{"compound": "rutile SnO₂", "system": "(001) in-plane biaxial strain of -3%, no out-of-plane cell relaxation", "method": "MACE-MPA-0+D3(BJ) (machine-learned potential)", "strain energy [meV atom⁻¹]": 29.70, "mean in-plane stress σ∥ (positive = tensile) [GPa]": -14.13}
{"compound": "trigonal W₂Mo intermetallic", "space_group": "P3̄m1, #164", "method": "DFT-PBE", "average volume per atom [A^3/atom]": 16}
{"compound": "L12 ScAl₃", "system": "under biaxial strain of -4.5% in the (110) plane", "method": "PET-OMAD-S (machine-learned potential)", "strain energy [meV atom⁻¹]": 45.32, "mean in-plane stress σ∥ (positive = tensile) [GPa]": -10.22}
{"compound": "TiAgRu2", "space_group": "I-4m2", "method": "DFT-PBEsol", "remark": "without LO-TO splitting", "highest-frequency Γ mode without LO–TO splitting [cm^-1]": 239}
{"compound": "orthorhombic zirconium hafnium nitride (Zr₃HfN₄)", "space_group": "Cmmm, #65", "method": "DFT-PBEsol", "mass density [g/cc]": 9.016, "avg. NN distance rNN [angstrom]": 2.256, "a-axis length [angstrom]": 6.421, "lattice parameter b [angstrom]": 9.083, "lattice parameter c [angstrom]": 3.209, "mean Hf-site bond distance (CN = 6) [angstrom]": 2.243}
{"compound": "tetragonal magnesium zinc oxide (MgZnO₂)", "space_group": "P4̄m2, #115", "system": "under biaxial strain of +1.6% in the (100) plane", "observed": "Mg0.5Zn0.5O (alloy): band gap 4.5 eV (film)", "method": "DFT (LDA)", "computed band gap [eV]": 1.8}
{"compound": "rutile GeO2", "space_group": "P42/mnm", "system": "started as Pnnm", "method": "DFT (r2SCAN)", "remark": "doubtful: it includes the strain energy of another functional's geometry", "E − E_rutile [meV atom⁻¹]": 0.01}
{"compound": "cubic RuCu₂Al intermetallic", "space_group": "Fm3̄m, #225", "method": "MACE-MPA-0 (machine-learned potential)", "lowest q = 0 optical phonon frequency ν_opt (minus sign if imaginary) [cm^-1]": 169.1}